Calculations on an ordered monolayer of the phosphonic acid C11H25O4P (R-PO(OH)2 → RPO3H* + ½ H2, R = 11-hydroxyundecyl) on bare (111)-oriented rhodium surface (Γ = 3.22 molecules nm⁻², 1/cell) with rev-vdW-DF2 yield a number of gauche dihedrals in the tail chains of 0 per cell, an average number of bonds formed with the substrate of 2 per molecule and an average O(molecule)–Rh(surface) bond distance of 2.12 angstrom. With RPBE on r²SCAN+rVV10 geometries, we obtain for a short-circuited metal-insulator-metal stack (metal: Pt(111), insulator: wurtzite AlN(0001)) (8 cation planes thick, fcc Pt strained to fit the film, abrupt single-domain model, with 1 N added for each outermost cation at its top interface, polarized away from the top interface) (remark: not checked against measurements; an electrode reconstructed) an E⊥ in the film (normal to the film plane, negative if opposing P) of -3.0 MV/cm. With r²SCAN molecular dynamics, we obtain for the recoil ejection of Si(OH)2 from the surface of amorphous SiO2 with 2.1 OSiMe3 and 2.1 OH per nm² (kick along the outward normal to the group Si(OH)2 as a whole, which has 2 Si-O bonds to the surface and whose Si lies 4.83 Å below the highest atom, 1.45 nm² cell at 0 K, one trajectory after a recoil of 17.43 eV, the departing fragment being the kicked atoms with any ligands that hung on them, less any that have broken away) (remark: may be off, as the trajectory didn't conserve energy well; a learned potential made the glass) a highest inward force on the departing fragment of 8.50 eV/Å and a rise of the departing fragment at the maximum attractive force of 1.33 angstrom. With PBEsol on HSE06 geometries, we obtain for Ru_Zr in m-zirconia (charge 0, spin 1, about C1 symmetry, nucleus: Zr with 7 O at 2.06 to 2.30 Å, 3.34 Å from the atom with the most spin) (remark: hardly checked against measurements for such a metal; the isotropic part lacks core polarization) an anisotropic component (A∥ − A_iso)/2 of the ⁹¹Zr hyperfine tensor of -0.85 MHz. Calculations on a Zn atom (neighbours O at 2.08, 2.08, 2.09, 2.09, 2.13 and 2.47 Å; nearest metal In at 2.99 Å) in amorphous In-Ga-Zn oxide (In:Ga:Zn = 3:2:1) (defect-free, quenched sample 5) with HSE06 ΔSCF on r²SCAN geometries (remark: not checked against measurements; a learned potential made the glass) yield a zinc 2p core-level binding energy minus its mean value in the film without defects of -0.04 eV. Calculations on a Si dangling bond (backed by three N) with added H near the interface of Si3N4 on the polar faces of Al0.25Ga0.75N (1.0 Å into the amorphous Si3N4 from interface 2, the N face, (000-1), of Al0.25Ga0.75N against Si3N4) with r2SCAN (remark: one site in one model; a lower structure may be missing; the defect moves or rebonds away from this site; not checked against measurements) yield an E_bind(H) referenced to H interstitial 5.7 Å deep in a-Si₃N₄, EF = EC of Al₀.₂₅Ga₀.₇₅N, positive for binding of 1.15 eV. Calculations on Znᵢ in cobalt disilicide (CoSi₂) (Fm-3m) with r2SCAN (remark: not checked against measurements; it pushes an atom of Co off its site) yield an E_sol(Zn) vs. bulk Zn of 1.52 eV. With HSE06 on r²SCAN geometries, we obtain for an O atom (bonded to 2 Ga and 1 Zn; 2.43 Å from the defect) at interstitial H (charge -1; as a hydroxyl; nearest metals Ga at 2.4 Å, Zn at 2.4 Å, Zn at 2.8 Å, Zn at 3.0 Å and Zn at 3.1 Å) in amorphous Ga-Zn mixed oxide with a molar Ga-to-Zn ratio of 1:5 (remark: such values missed their lab check; a learned potential made the glass; metals trap two of the electrons, and in HSE06 such forms are almost never as stable as charge +1; includes a lasting rearrangement of the glass) a ¹⁷O quadrupolar coupling constant C_Q of 5.28 MHz.